DFT results

We ran r2SCAN on r2SCAN+rVV10 geometries on a freestanding Hf0.5Zr0.5O2 membrane with (101) faces and 8 cation layers, derived from the polar oIII polymorph (Pca2_1) ([001] polar axis, Hf and Zr on alternating atomic planes, coverage per 37 Å² of 1 OH⁻ (positive face) and 1 H⁺ (negative face)) (remark: not checked against measurements) and found that its surface formation energy (mean of both faces, relative to the crystal and free H2O at 0 K) is 1.26 J/m², its relative energy ΔE taking the bulk m-phase (P21/c) and isolated H2O at 0 K as zero is 416.0 meV per cation, its energy of the parent bulk crystal relative to the bulk monoclinic (P21/c) phase is 54.6 meV per cation and its H2O uptake energy of the bare film, normalised to the number of charge pairs placed on its faces (negative if favourable) is -3.181 eV.